Computed values

According to HSE06, HfRhBi in F-43m has a calculated band gap of 0.8 eV.
According to PBE, Rb3ScBr4Cl2 in C2/c has a calculated least direct gap of 3.54 eV.
At the PBEsol+DMFT at 600 K level, Sr2CuO2Cl2 in I4/mmm (double counting: following, kelvin: 600) shows a magnetic ions' share of the states at the poorer edge of the gap by DMFT, taken as 0 if there is no gap or a wide band sets it of 60 %.
According to r²SCAN, GaTeI in R3m has a volume of 36 Å³ per atom.
At the r²SCAN+U level, CoCrO(AsO4) in C2/c shows a magnetic moment of 0.0 μB per atom.
At the PBE+U level, CsVI3 in P63/mmc shows a largest atomic moment of 2.69 μB, a magnetisation of 0.00 T and a lead of parallel spins over the best other order of -40 meV per magnetic atom. As measured, it has an ordered moment of 1.6 μB (CsNiCl3 type, for V, extrapolated to 0 K).
At the PBE level, CsMgVO4 in P6_3 shows a density of 3.31 g/cm³, an energy above competing phases of -38 meV/atom and a cohesive energy of 5.38 eV/atom.
At the r²SCAN level, Lu2Hf2O7 in C2/m shows a density of 10.06 g/cm³, an energy above competing phases of 67 meV/atom and a cohesive energy of 7.53 eV/atom. As measured, Lu2Hf2O7 (disordered fluorite, Fm-3m) has a density of 9.4 g/cm³ (approximate value).
According to PBE, HfS2 in P63mc has a calculated least direct gap of 2.06 eV.
At the r²SCAN+rVV10 level, Cs2NaYBr6 in I4/m shows a calculated least direct gap of 4.73 eV.
According to HSE06, Cs3AuO3 in C2/m has a volume of 25 Å³ per atom.
According to r²SCAN+D4, PF5 in P63/mmc has a density of 2.70 g/cm³ and an energy above competing phases of -507 meV/atom.
At the r²SCAN level, CsMnFeAs2 in Cccm shows a magnetic moment of 0.0 μB per atom.
According to r²SCAN, Na3Pb5 in I4_122 has a calculated band gap of 0.0 eV.
At the r²SCAN+D3 level, MgAl2O3(OH)2 in C2/m shows a formation energy of -2.6 eV per atom.
At the a learned potential, quasi-harmonic to first order, on a structure that the potential relaxed and DFT didn't level, LuZrCo2Si6 in Amm2 shows a thermal expansion along c at 300 K by a learned potential of 5.9 10⁻⁶/K.
At the r²SCAN level, Hf3Co2RhAs3 in P3m1 shows a formation energy of -0.9 eV per atom.
According to PBE, Al3C2N3 in Cm has a magnetic moment of 0.0 μB per atom.
At the r²SCAN level, ScMgRuAu in F-43m shows a shear modulus of 50 GPa and a Young's modulus of 133 GPa.
According to PBE, Zn2NBr in Pnma has a magnetic moment of 0.0 μB per atom.
At the HSE06 level, Mg2GaTaO6 in R3 shows a calculated band gap of 5.8 eV.
At the r²SCAN+rVV10 level, RbTlNi3S4 in Cmmm shows a volume of 21 Å³ per atom.
At the PBE level, LiBO2 in P4_12_12 shows a density of 2.77 g/cm³, an energy above competing phases of 25 meV/atom and a cohesive energy of 5.89 eV/atom. Experimentally, LiBO2 (P21/c) has a density of 2.223 g/cm³ (298 K).
At the optB86b-vdW level, Tm(OH)3 in Cc shows a formation energy of -2.0 eV per atom.
At the PBE level, HfV2H in P6_3/mmc shows a formation energy of -0.1 eV per atom.
According to HSE06, NiAuF6 in R-3 has a volume of 13 Å³ per atom.
At the r²SCAN level, CoBe3B2 in P6/mmm shows a largest atomic moment of 0.56 μB, a magnetisation of 0.15 T, a size of the spin polarisation at Fermi level of 29 % and a lead of parallel spins over the best other order of 9 meV per magnetic atom.
At the r²SCAN level, MnF2 in Fd-3m shows a density of 1.62 g/cm³, an energy above competing phases of 221 meV/atom and a cohesive energy of 4.33 eV/atom. When MnF2 (P42/mnm) is measured, the density is 3.98 g/cm³ (single crystal) and the cohesive energy is 294 kcal/mol (total bonding energy per mole of formula units).
According to r²SCAN+rVV10, CuPt-ordered InGaSb2 in R3m has a density of 5.63 g/cm³, an energy above competing phases of 24 meV/atom and a cohesive energy of 3.00 eV/atom.
At the r²SCANh level, LiBaTaSe4 in I222 shows a magnetic moment of 0.0 μB per atom.
According to r²SCAN, β-Fe2O(PO4) has a magnetic moment of 0.0 μB per atom.
At the r²SCAN+U level, Cs5Co2F12 in R3m (remark: the magnetic order is undecided) shows a largest atomic moment of 0.91 μB, a magnetisation of 0.03 T and a lead of parallel spins over the best other order of 0.0 meV per magnetic atom.